compound  system  method  remark  initial-state part of the Zr 3d5/2 shift (relative to Zr bonded to 4 N in gaseous Zr(NMe2)4) [eV]
p(2×2) asymmetric-dimer reconstruction of clean Ge(100)  Zr atom (bonded to 4 N, and to 2 Ge of the surface) of intact adsorbed Zr(NMe2)4, coverage 0.78 × 10¹⁴ cm⁻²  r2SCAN ΔSCF on r2SCAN+rVV10 geometries  not checked against measurements; less sure for a transition metal in a compound  2.75